Relaxed structures from a DFT study of Rh(CH2CHCH2)(CO)2 adsorbed on Al/Rh-terminated RhAl(110) precovered with 4.0 Al(CH3) per nm²

They can include metastable forms and reference structures, such as a clean host or a free molecule. Learned potentials proposed many of the starting structures, and made any amorphous part.

A slab (Al36C9H17O2Rh33), relaxed in rev-vdW-DF2 with the first 32 atoms held:
97
Lattice="10.3569 0 0 -3.4523 9.7646 0 0 0 27.5" pbc="T T F"
Rh 0.863 1.221 6
Al 3.452 1.221 6
Rh 6.042 1.221 6
Al 8.631 1.221 6
Al 0 3.662 6
Rh 2.589 3.662 6
Al 5.178 3.662 6
Rh 7.768 3.662 6
Rh -0.863 6.103 6
Al 1.726 6.103 6
Rh 4.315 6.103 6
Al 6.905 6.103 6
Al -1.726 8.544 6
Rh 0.863 8.544 6
Al 3.452 8.544 6
Rh 6.042 8.544 6
Al 0 0 8.114
Rh 2.589 0 8.114
Al 5.178 0 8.114
Rh 7.768 0 8.114
Rh -0.863 2.441 8.114
Al 1.726 2.441 8.114
Rh 4.315 2.441 8.114
Al 6.905 2.441 8.114
Al -1.726 4.882 8.114
Rh 0.863 4.882 8.114
Al 3.452 4.882 8.114
Rh 6.042 4.882 8.114
Rh -2.589 7.324 8.114
Al 0 7.324 8.114
Rh 2.589 7.324 8.114
Al 5.179 7.324 8.114
Rh 0.857 1.23 10.225
Al 3.453 1.213 10.233
Rh 6.066 1.198 10.221
Al 8.63 1.22 10.237
Rh 7.796 3.646 10.221
Al -0.003 3.673 10.231
Rh 2.587 3.674 10.186
Al 5.177 3.663 10.215
Rh -0.88 6.124 10.242
Al 1.712 6.111 10.231
Rh 4.303 6.1 10.187
Al 6.913 6.104 10.235
Al -1.722 8.54 10.232
Al 3.44 8.542 10.229
Rh 6.031 8.545 10.225
Rh 0.837 8.553 10.242
Al 10.337 0.013 12.281
Al 6.896 2.446 12.325
Al 1.798 2.466 12.3
Rh 4.342 2.486 12.285
Rh 0.824 4.836 12.318
Rh 6.008 4.841 12.287
Al 5.181 7.245 12.298
Rh 2.617 7.372 12.313
Rh 2.564 0.028 12.425
Al 5.15 0.047 12.385
Al 3.381 4.932 12.392
Al 8.576 4.893 12.385
Rh 7.738 7.337 12.43
Rh -0.861 2.436 12.467
Al 0.068 7.276 12.487
Rh 4.319 9.758 12.466
C 2.196 0.363 14.312
Al 5.139 3.687 14.266
C 7.308 7.566 14.321
Al 3.485 8.295 14.348
Al 8.601 1.236 14.391
Al 0.229 3.711 14.352
Rh -1.076 8.097 14.627
O 1.872 1.159 15.14
O 6.455 7.595 15.154
H 0.881 6.746 16.011
C 5.083 3.712 16.228
H -1.404 5.7 16.187
H 1.063 9.254 16.168
C 0.572 3.795 16.294
C 0.019 7.346 16.313
C 3.538 7.89 16.279
C 8.456 1.321 16.351
C -1.269 6.766 16.362
H 3.289 6.825 16.418
C 0.113 8.755 16.351
H 1.398 4.499 16.49
H 0.893 2.801 16.636
H 4.1 3.37 16.594
H 5.264 4.726 16.619
H 7.524 0.862 16.714
H 8.495 2.356 16.72
H 5.847 3.044 16.659
H 4.56 8.043 16.653
H 9.296 0.773 16.812
H -0.281 4.1 16.914
H -2.07 7.256 16.923
H 2.858 8.477 16.91
H -0.622 9.339 16.911

A slab (Al36C9H17O2Rh33), relaxed in rev-vdW-DF2 with the first 32 atoms held:
97
Lattice="10.3569 0 0 -3.4523 9.7646 0 0 0 27.5" pbc="T T F"
Rh 0.863 1.221 6
Al 3.452 1.221 6
Rh 6.042 1.221 6
Al 8.631 1.221 6
Al 0 3.662 6
Rh 2.589 3.662 6
Al 5.178 3.662 6
Rh 7.768 3.662 6
Rh -0.863 6.103 6
Al 1.726 6.103 6
Rh 4.315 6.103 6
Al 6.905 6.103 6
Al -1.726 8.544 6
Rh 0.863 8.544 6
Al 3.452 8.544 6
Rh 6.042 8.544 6
Al 0 0 8.114
Rh 2.589 0 8.114
Al 5.178 0 8.114
Rh 7.768 0 8.114
Rh -0.863 2.441 8.114
Al 1.726 2.441 8.114
Rh 4.315 2.441 8.114
Al 6.905 2.441 8.114
Al -1.726 4.882 8.114
Rh 0.863 4.882 8.114
Al 3.452 4.882 8.114
Rh 6.042 4.882 8.114
Rh -2.589 7.324 8.114
Al 0 7.324 8.114
Rh 2.589 7.324 8.114
Al 5.179 7.324 8.114
Rh 0.888 1.217 10.208
Rh 6.061 1.194 10.219
Al 8.633 1.219 10.217
Al -0.005 3.67 10.202
Rh 2.584 3.658 10.184
Al 5.179 3.657 10.211
Rh 7.776 3.664 10.188
Rh -0.891 6.129 10.237
Al 1.712 6.114 10.231
Rh 4.288 6.125 10.205
Al 6.917 6.108 10.237
Al -1.72 8.546 10.242
Rh 6.03 8.54 10.229
Al 3.446 1.212 10.254
Rh 0.86 8.54 10.275
Al 3.442 8.543 10.258
Al -0.003 0.017 12.266
Al 6.92 2.445 12.307
Rh 9.491 2.417 12.28
Rh 4.341 2.482 12.299
Rh 6.037 4.845 12.273
Rh 0.864 4.899 12.273
Al 3.464 4.864 12.28
Al 5.181 7.253 12.336
Al 5.153 0.064 12.383
Al 1.721 2.514 12.427
Al 8.632 4.838 12.446
Al -0.018 7.311 12.438
Rh 7.74 7.322 12.447
Rh 2.562 0.052 12.47
Rh 2.596 7.322 12.498
Rh 4.322 9.759 12.466
Al 8.813 1.374 14.314
Al 5.234 3.671 14.257
Al 1.718 5.792 14.307
C 7.287 7.605 14.324
C 2.238 0.385 14.382
Al 3.49 8.538 14.419
Rh -1.1 8.071 14.684
O 1.97 1.228 15.177
O 6.43 7.683 15.156
H 2.545 4.025 15.877
H -1.103 5.468 15.968
C 2.059 4.995 16.083
C 9.083 1.549 16.25
C 5.476 3.67 16.206
C -1.308 6.508 16.237
H -0.637 2.426 16.447
H 6.524 3.421 16.446
H 0.797 7.002 16.449
C 3.363 8.683 16.378
C -0.226 7.372 16.537
H 9.611 0.66 16.632
H 5.276 4.671 16.623
H 1.129 4.757 16.623
H 4.824 2.948 16.722
H -2.298 6.698 16.657
C -0.423 8.753 16.696
H 2.92 9.652 16.665
H 8.149 1.655 16.821
H 2.716 5.567 16.755
H 2.762 7.887 16.84
H 4.37 8.639 16.822
H 0.438 9.417 16.777
H -1.369 9.151 17.069

A slab (Al36C9H17O2Rh33), relaxed in rev-vdW-DF2 with the first 32 atoms held:
97
Lattice="10.3569 0 0 -3.4523 9.7646 0 0 0 27.5" pbc="T T F"
Rh 0.863 1.221 6
Al 3.452 1.221 6
Rh 6.042 1.221 6
Al 8.631 1.221 6
Al 0 3.662 6
Rh 2.589 3.662 6
Al 5.178 3.662 6
Rh 7.768 3.662 6
Rh -0.863 6.103 6
Al 1.726 6.103 6
Rh 4.315 6.103 6
Al 6.905 6.103 6
Al -1.726 8.544 6
Rh 0.863 8.544 6
Al 3.452 8.544 6
Rh 6.042 8.544 6
Al 0 0 8.114
Rh 2.589 0 8.114
Al 5.178 0 8.114
Rh 7.768 0 8.114
Rh -0.863 2.441 8.114
Al 1.726 2.441 8.114
Rh 4.315 2.441 8.114
Al 6.905 2.441 8.114
Al -1.726 4.882 8.114
Rh 0.863 4.882 8.114
Al 3.452 4.882 8.114
Rh 6.042 4.882 8.114
Rh -2.589 7.324 8.114
Al 0 7.324 8.114
Rh 2.589 7.324 8.114
Al 5.179 7.324 8.114
Rh 0.888 1.217 10.207
Rh 6.061 1.194 10.219
Al 8.633 1.22 10.217
Al -0.005 3.67 10.202
Rh 2.584 3.659 10.184
Al 5.18 3.657 10.211
Rh 7.776 3.664 10.189
Rh -0.891 6.129 10.237
Al 1.712 6.114 10.231
Rh 4.288 6.125 10.205
Al 6.917 6.108 10.237
Al -1.72 8.546 10.241
Rh 6.03 8.54 10.229
Al 3.447 1.212 10.253
Rh 0.86 8.54 10.275
Al 3.441 8.543 10.258
Al -0.003 0.017 12.265
Al 6.92 2.445 12.307
Rh 9.491 2.417 12.28
Rh 4.341 2.482 12.297
Rh 6.037 4.845 12.274
Rh 0.864 4.901 12.274
Al 3.464 4.864 12.28
Al 5.181 7.254 12.336
Al 5.153 0.065 12.383
Al 1.721 2.515 12.426
Al 8.632 4.838 12.446
Al -0.017 7.313 12.439
Rh 7.74 7.322 12.447
Rh 2.562 0.052 12.468
Rh 2.597 7.323 12.498
Rh 4.322 9.759 12.466
Al 8.817 1.373 14.314
Al 5.233 3.668 14.256
Al 1.72 5.793 14.308
C 7.286 7.604 14.324
C 2.235 0.39 14.376
Al 3.49 8.54 14.419
Rh -1.102 8.078 14.684
O 1.966 1.232 15.172
O 6.428 7.681 15.155
H 2.551 4.032 15.885
H -1.123 5.488 15.994
C 2.059 5 16.086
C 9.096 1.542 16.249
C 5.468 3.654 16.206
C -1.312 6.533 16.255
H -0.591 2.396 16.442
H 6.513 3.396 16.449
H 0.801 7.003 16.441
C 3.368 8.69 16.379
C -0.217 7.386 16.535
H 9.591 0.635 16.634
H 5.272 4.652 16.63
H 1.127 4.758 16.622
H 4.809 2.931 16.713
H -2.295 6.74 16.682
C -0.395 8.771 16.68
H 0.474 9.425 16.746
H 2.961 9.674 16.666
H 8.168 1.686 16.822
H 2.709 5.577 16.76
H 2.739 7.916 16.842
H 4.373 8.609 16.822
H -1.333 9.183 17.06

A slab (Al36C9H17O2Rh33), relaxed in rev-vdW-DF2 with the first 32 atoms held:
97
Lattice="10.3569 0 0 -3.4523 9.7646 0 0 0 27.5" pbc="T T F"
Rh 0.863 1.221 6
Al 3.452 1.221 6
Rh 6.042 1.221 6
Al 8.631 1.221 6
Al 0 3.662 6
Rh 2.589 3.662 6
Al 5.178 3.662 6
Rh 7.768 3.662 6
Rh -0.863 6.103 6
Al 1.726 6.103 6
Rh 4.315 6.103 6
Al 6.905 6.103 6
Al -1.726 8.544 6
Rh 0.863 8.544 6
Al 3.452 8.544 6
Rh 6.042 8.544 6
Al 0 0 8.114
Rh 2.589 0 8.114
Al 5.178 0 8.114
Rh 7.768 0 8.114
Rh -0.863 2.441 8.114
Al 1.726 2.441 8.114
Rh 4.315 2.441 8.114
Al 6.905 2.441 8.114
Al -1.726 4.882 8.114
Rh 0.863 4.882 8.114
Al 3.452 4.882 8.114
Rh 6.042 4.882 8.114
Rh -2.589 7.324 8.114
Al 0 7.324 8.114
Rh 2.589 7.324 8.114
Al 5.179 7.324 8.114
Rh 0.865 1.197 10.188
Rh 6.036 1.232 10.226
Al 8.62 1.215 10.207
Al 0.014 3.665 10.234
Rh 2.582 3.67 10.219
Al 5.177 3.674 10.219
Rh 7.778 3.667 10.178
Rh -0.815 6.082 10.249
Rh 4.284 6.125 10.229
Al 6.921 6.116 10.215
Rh 0.872 8.527 10.23
Al 3.442 8.551 10.24
Rh 6.018 8.555 10.225
Al 3.438 1.206 10.252
Al 1.729 6.101 10.265
Al -1.708 8.541 10.264
Al 5.116 0.049 12.3
Al 1.671 2.347 12.259
Rh 9.449 2.372 12.261
Al 6.898 2.512 12.324
Al 3.531 4.891 12.331
Rh 6.096 4.944 12.266
Rh 7.754 7.287 12.316
Rh 2.599 0.002 12.426
Rh 7.745 0.018 12.435
Rh 4.38 2.473 12.384
Al -1.703 4.834 12.351
Al -0.045 7.329 12.436
Al 5.171 7.341 12.359
Al -3.419 9.701 12.365
Rh 2.565 7.362 12.479
Rh 0.844 4.851 12.553
Rh 2.532 3.407 14.235
Al 8.679 1.369 14.316
Al 6.913 6.101 14.28
C 4.536 2.757 14.356
Al 3.237 8.777 14.38
C 0.663 4.177 14.511
Al 2.26 5.977 14.496
C 2.645 0.08 14.682
H -1.318 8.893 14.876
H 3.684 0.044 15.027
H 0.817 1.153 15.09
C 1.9 1.186 15.261
O 5.312 2.712 15.251
O -0.152 4.254 15.38
C 2.35 2.18 16.133
C 6.819 6.077 16.236
C 2.72 9.249 16.219
H 6.041 0.575 16.281
C 8.8 1.509 16.272
C 2.344 6.057 16.473
H 1.766 8.773 16.489
H 3.345 2.107 16.574
H -0.745 2.187 16.567
H 5.99 5.441 16.586
H 7.755 5.667 16.65
H 7.86 1.924 16.669
H 1.607 2.736 16.707
H 6.684 7.089 16.653
H 8.965 0.532 16.752
H 3.245 6.572 16.835
H 2.348 5.034 16.872
H 1.466 6.579 16.886
H 3.464 8.957 16.975

A slab (Al36C9H17O2Rh33), relaxed in rev-vdW-DF2 with the first 32 atoms held:
97
Lattice="10.3569 0 0 -3.4523 9.7646 0 0 0 27.5" pbc="T T F"
Rh 0.863 1.221 6
Al 3.452 1.221 6
Rh 6.042 1.221 6
Al 8.631 1.221 6
Al 0 3.662 6
Rh 2.589 3.662 6
Al 5.178 3.662 6
Rh 7.768 3.662 6
Rh -0.863 6.103 6
Al 1.726 6.103 6
Rh 4.315 6.103 6
Al 6.905 6.103 6
Al -1.726 8.544 6
Rh 0.863 8.544 6
Al 3.452 8.544 6
Rh 6.042 8.544 6
Al 0 0 8.114
Rh 2.589 0 8.114
Al 5.178 0 8.114
Rh 7.768 0 8.114
Rh -0.863 2.441 8.114
Al 1.726 2.441 8.114
Rh 4.315 2.441 8.114
Al 6.905 2.441 8.114
Al -1.726 4.882 8.114
Rh 0.863 4.882 8.114
Al 3.452 4.882 8.114
Rh 6.042 4.882 8.114
Rh -2.589 7.324 8.114
Al 0 7.324 8.114
Rh 2.589 7.324 8.114
Al 5.179 7.324 8.114
Rh 0.86 1.224 10.186
Rh 6.036 1.228 10.211
Al 8.639 1.232 10.218
Al 0.004 3.66 10.246
Rh 2.596 3.656 10.243
Rh 7.76 3.664 10.18
Rh -0.846 6.093 10.2
Rh 4.294 6.109 10.215
Al 6.913 6.1 10.233
Rh 0.893 8.51 10.205
Al 3.455 8.543 10.234
Rh 6.047 8.548 10.189
Al -1.719 8.565 10.249
Al 3.446 1.204 10.252
Al 5.177 3.641 10.271
Al 1.731 6.09 10.271
Rh -0.844 2.46 12.276
Rh 6.086 4.904 12.308
Al 5.192 7.327 12.311
Rh 7.74 7.298 12.312
Al 1.718 9.748 12.33
Rh -0.82 9.76 12.295
Rh 4.314 9.752 12.281
Al 0.013 0.005 12.448
Al 1.754 2.393 12.379
Rh 4.357 2.398 12.446
Al -1.687 4.858 12.368
Rh 0.88 4.903 12.426
Al 3.525 4.866 12.406
Al -0.08 7.349 12.352
Al 6.97 2.449 12.471
Rh 2.595 7.33 12.491
Al 6.89 6.101 14.287
Al 3.619 8.739 14.328
C 4.683 2.011 14.385
Al 0.254 3.144 14.413
Al 1.527 6.182 14.394
Rh 2.644 1.782 14.722
H -1.3 8.757 15.02
O 5.615 1.961 15.127
H 0.077 0.337 15.162
C 0.956 0.677 15.721
C -1.337 9.599 15.717
C 2.816 3.303 15.81
C -0.732 3.456 16.098
H -1.285 4.406 16.066
H 8.878 2.651 16.207
C 6.834 6.199 16.243
C 1.007 6.523 16.258
H 0.042 7.057 16.253
C 3.894 8.893 16.264
H 0.733 9.423 16.297
C 3.255 0.211 16.418
O 3.137 4.232 16.431
H 4.848 9.413 16.452
H 0.716 1.212 16.643
H 6.148 7.002 16.56
H 6.479 5.254 16.684
H 7.824 6.429 16.668
H 3.099 9.508 16.715
H 0.867 5.594 16.824
H 1.733 7.144 16.802
H 3.92 7.924 16.783
H -0.104 3.462 17.003
H 3.197 0.886 17.273

A slab (Al36C9H17O2Rh33), relaxed in rev-vdW-DF2 with the first 32 atoms held:
97
Lattice="10.3569 0 0 -3.4523 9.7646 0 0 0 27.5" pbc="T T F"
Rh 0.863 1.221 6
Al 3.452 1.221 6
Rh 6.042 1.221 6
Al 8.631 1.221 6
Al 0 3.662 6
Rh 2.589 3.662 6
Al 5.178 3.662 6
Rh 7.768 3.662 6
Rh -0.863 6.103 6
Al 1.726 6.103 6
Rh 4.315 6.103 6
Al 6.905 6.103 6
Al -1.726 8.544 6
Rh 0.863 8.544 6
Al 3.452 8.544 6
Rh 6.042 8.544 6
Al 0 0 8.114
Rh 2.589 0 8.114
Al 5.178 0 8.114
Rh 7.768 0 8.114
Rh -0.863 2.441 8.114
Al 1.726 2.441 8.114
Rh 4.315 2.441 8.114
Al 6.905 2.441 8.114
Al -1.726 4.882 8.114
Rh 0.863 4.882 8.114
Al 3.452 4.882 8.114
Rh 6.042 4.882 8.114
Rh -2.589 7.324 8.114
Al 0 7.324 8.114
Rh 2.589 7.324 8.114
Al 5.179 7.324 8.114
Rh 0.862 1.221 10.197
Al 3.472 1.235 10.245
Rh 6.041 1.221 10.185
Al 8.61 1.206 10.245
Al 5.172 3.637 10.244
Al 0.003 3.654 10.242
Rh 2.56 3.682 10.219
Rh 7.768 3.661 10.193
Rh -0.864 6.102 10.231
Al 1.735 6.101 10.241
Rh 4.316 6.103 10.197
Al 6.898 6.106 10.244
Rh 0.863 8.546 10.192
Rh 6.071 8.524 10.221
Al -1.731 8.552 10.244
Al 3.459 8.569 10.243
Rh 7.738 0.019 12.274
Rh 4.345 2.418 12.274
Rh -0.844 2.474 12.301
Rh 6.069 4.913 12.3
Al 8.624 4.876 12.325
Al 0.011 7.326 12.313
Rh 2.565 7.294 12.298
Rh -0.883 9.73 12.302
Al 10.296 0.059 12.41
Al 1.792 2.377 12.404
Al 3.536 4.837 12.392
Al 5.099 7.367 12.397
Al 6.921 2.462 12.504
Rh 0.882 4.866 12.473
Rh 7.755 7.337 12.485
Al 1.711 9.742 12.508
Al -0.097 3.506 14.326
Al 6.764 5.978 14.329
Al 1.864 6.213 14.316
Al -1.578 8.668 14.338
O 6.113 9.614 15.851
O 5.491 2.122 16.052
C -0.219 3.44 16.288
C 6.631 5.843 16.286
C 2.058 6.359 16.264
C -1.148 8.711 16.256
H -0.052 8.642 16.374
C 5.111 9.631 16.428
C 6.063 1.251 16.545
H 2.508 7.344 16.486
H 9.347 2.745 16.611
H 5.917 5.049 16.557
H 2.738 5.578 16.647
H 0.734 3.097 16.725
H -0.437 4.431 16.716
H 7.603 5.589 16.742
H 6.29 6.791 16.734
H -1.464 9.678 16.682
H 1.106 6.279 16.811
H -1.617 7.907 16.843
Rh 3.556 9.674 17.476
H 3.808 7.302 18.546
H 1.51 8.541 18.63
C 4.221 8.216 18.985
C 2.069 9.374 19.069
H 5.264 8.159 19.297
H 4.919 0.436 19.444
C 3.364 9.162 19.588
H 7.241 0.135 20.276

A slab (Al36C9H17O2Rh33), relaxed in rev-vdW-DF2 with the first 32 atoms held:
97
Lattice="10.3569 0 0 -3.4523 9.7646 0 0 0 30" pbc="T T F"
Rh 0.863 1.221 6
Al 3.452 1.221 6
Rh 6.042 1.221 6
Al 8.631 1.221 6
Al 0 3.662 6
Rh 2.589 3.662 6
Al 5.178 3.662 6
Rh 7.768 3.662 6
Rh -0.863 6.103 6
Al 1.726 6.103 6
Rh 4.315 6.103 6
Al 6.905 6.103 6
Al -1.726 8.544 6
Rh 0.863 8.544 6
Al 3.452 8.544 6
Rh 6.042 8.544 6
Al 0 0 8.114
Rh 2.589 0 8.114
Al 5.178 0 8.114
Rh 7.768 0 8.114
Rh -0.863 2.441 8.114
Al 1.726 2.441 8.114
Rh 4.315 2.441 8.114
Al 6.905 2.441 8.114
Al -1.726 4.882 8.114
Rh 0.863 4.882 8.114
Al 3.452 4.882 8.114
Rh 6.042 4.882 8.114
Rh -2.589 7.324 8.114
Al 0 7.324 8.114
Rh 2.589 7.324 8.114
Al 5.179 7.324 8.114
Rh 0.863 1.22 10.198
Al 3.473 1.234 10.246
Rh 6.042 1.22 10.186
Al 8.61 1.206 10.245
Al 5.172 3.636 10.245
Al 0.004 3.655 10.244
Rh 2.56 3.681 10.218
Rh 7.767 3.661 10.194
Rh -0.863 6.103 10.233
Al 1.733 6.101 10.243
Rh 4.315 6.103 10.197
Al 6.897 6.104 10.243
Rh 0.863 8.544 10.195
Rh 6.07 8.524 10.218
Al -1.73 8.55 10.244
Al 3.458 8.569 10.245
Rh 7.738 0.021 12.277
Rh 4.345 2.418 12.277
Rh -0.843 2.477 12.303
Rh 6.068 4.911 12.302
Al 8.626 4.878 12.328
Al 0.005 7.327 12.333
Rh 2.562 7.293 12.301
Rh -0.883 9.727 12.305
Al 10.288 0.062 12.398
Al 1.794 2.378 12.401
Al 3.535 4.836 12.39
Al 5.096 7.367 12.396
Al 6.92 2.462 12.51
Rh 0.883 4.869 12.477
Rh 7.747 7.335 12.476
Al 1.711 9.743 12.51
Al -0.082 3.505 14.331
Al 6.761 5.981 14.33
Al 1.886 6.212 14.33
Al -1.656 8.704 14.331
C -0.174 3.365 16.286
C 6.645 5.866 16.288
C 2.057 6.287 16.283
C -1.602 8.842 16.289
H 9.352 2.702 16.578
H 5.979 5.039 16.581
H 2.8 7.048 16.57
H -0.918 9.648 16.596
H 0.758 2.927 16.682
H 2.383 5.316 16.69
H 7.632 5.685 16.745
H 6.249 6.799 16.721
H -2.604 9.079 16.685
H -0.315 4.336 16.783
H 1.105 6.545 16.775
H -1.271 7.909 16.771
O -0.835 5.936 19.111
H 5.427 5.938 19.675
C -1.622 5.69 19.919
H 6.134 7.622 19.965
C 5.884 6.644 20.377
Rh 7.425 5.317 21.211
H 5.052 4.42 21.771
C 5.674 6.505 21.765
C 8.393 4.049 22.203
C 5.539 5.222 22.335
H 5.881 7.357 22.419
O 8.987 3.267 22.808
H 5.522 5.113 23.419
